crystal, case, theory, remark, second-step (Si–H bond scission) transition-state electronic energy relative to the reactants at infinite separation [kJ/mol]
"Si(OSiH3)(SiH3)2-H + OH⁻ + N(CH3)4⁺ (aq), Si-H bond cleavage (Si native oxide cluster model)", "3 extra explicit H2O, [preassociated etchant] = 1 M, associative mechanism", ωB97M-V/SMD//B3LYP-D4, "this method missed its lab check; no saddle was found, so a constrained structure stands in for it", -30.3